Formula & System & Functional & Remark & log₁₀ of the uptake-rate ratio of TiN(100) to HfO$_{2}$ at 150 °C & log₁₀ of the uptake-rate ratio of TiN(100) to HfO$_{2}$ at 250 °C & log₁₀ of the uptake-rate ratio of TiN(100) to HfO$_{2}$ at 350 °C \\
\hline
bare TiN(100) versus amorphous HfO2 with 6.7 OH per nm² & initial uptake of tetrakis(dimethylamido)hafnium after the inhibitor 3-hexyne (100 Pa; a full layer wherever it stays), precursor at 10 Pa & transition-state theory on r2SCAN+rVV10 (no better than guessing on published processes) & this method missed its lab check on sticking probabilities; first steps on ideal surfaces, not a film's selectivity; one patch of a glass that a learned potential made; this approach missed its lab check on selectivity; uptake on TiN(100) is rough & -23.1 & -20.9 & -19.4 \\